When Hg₂CdZnTe₄ (space group P-42m) is calculated with vdW-DF3-opt2, the lowest zone-centre optic mode frequency (negative when imaginary) is 11.77 cm⁻¹.
When zinc-blende InP (space group F-43m) (-1% biaxial strain in the (110) plane) is calculated with LDA+SOC, the lowest zone-centre optic mode frequency (negative when imaginary) is 307.9 cm⁻¹.